Compound & Case & Functional & Remark & Minimum Ti–Si bond length [Å] & max. Ti-Si bond distance [Å] & Surface–adsorbate Ti–N bond length [Å] \\
\hline
bare, unpassivated (001) surface of the C54 polymorph of TiSi$_2$ & surface Ti atom (bonded to 7 Si, and to N of the adsorbate; level with the adsorbate-free surface's top heavy atom) beside intact adsorbed N2O, at a coverage of 0.64/nm² & r2SCAN+rVV10 & the thin slab distorts; the surface is metastable, as it has a lower form; at best metastable, as a reacted form is lower & 2.52 & 2.85 & 2.05 \\